First-principles data

Crystal & Symmetry & Case & Functional & E$_{form}$ [eV atom⁻¹] \\
\hline
Bi5TiNbWO15 & C2 & - & DFT-r2SCAN & -2.05 \\
BaV$_{10}$O$_{15}$ & Cmce, No. 64 & - & r2SCAN+U & -2.56 \\
Cu2ZnGeTe2S2 & Pmn21 & - & HSEsol & -0.42 \\
Ga$_{3}$AlO$_{6}$ & Cm, No. 8 & - & DFT-HSE06 & -2.25 \\
YRh$_{2}$Si$_{2}$ & I4/mmm, No. 139 & - & DFT-r2SCAN & -1.19 \\
Bi$_{7}$Ti$_{16}$SbO$_{44}$ & P1, No. 1 & - & r2SCANh & -2.76 \\
Cs$_{2}$Sn$_{2}$O$_{3}$ & Pnma, No. 62 & - & DFT-r2SCAN & -1.58 \\
BeGeSb$_{2}$ & I-42d, No. 122 & - & r2SCAN+rVV10 & 0.01 \\
CuZn$_{2}$AlS$_{4}$ & I-42m, No. 121 & - & DFT-HSE06 & -0.98 \\
Ca$_{2}$Zn$_{5}$Si & Cmcm, No. 63 & - & DFT-r2SCAN & -0.33 \\
Zr$_{12}$Nb$_{4}$C$_{15}$F & R3m, No. 160 & NM calculation & DFT-r2SCAN & -1.01 \\
Ba$_{3}$Ga$_{3}$SbSi$_{2}$O$_{14}$ & P321, No. 150 & - & DFT-r2SCAN & -2.69 \\
Pb$_{2}$PtO$_{6}$ & P4$_{2}$/mnm, No. 136 & - & DFT-r2SCAN & -0.85 \\
LaSb$_{3}$S$_{6}$ & P2$_{1}$/m, No. 11 & - & DFT-HSE06 & -0.81 \\
Ba$_{2}$InO$_{3}$F & P4/nmm, No. 129 & - & r2SCAN+rVV10 & -2.88 \\
SnAsTe3 & R3m & - & rev-vdW-DF2 & -0.10 \\
Ba$_{2}$PtAl & R3m, No. 160 & - & optB86b-vdW & -0.61 \\
BiGaO$_{3}$ & Pcca, No. 54 & - & HSE06+D3 & -1.60 \\
Mg$_{3}$ZnO$_{4}$ & Pm-3m, No. 221 & - & DFT-HSE06 & -2.46 \\
LaPdO3 & Pnma & - & r2SCAN+rVV10 & -2.21 \\
Cu$_{2}$ZnSnSe$_{2}$S$_{2}$ & Fmm2, No. 42 & - & DFT-r2SCAN & -0.52 \\
Rb4LuBi(IO3)10 & C2 & - & r2SCANh & -0.84 \\
MnNi$_{14}$Al & P4/mmm, No. 123 & - & DFT-r2SCAN & -0.13 \\
MnIn8V7O32 & Fmm2 & - & DFT-r2SCAN & -2.20 \\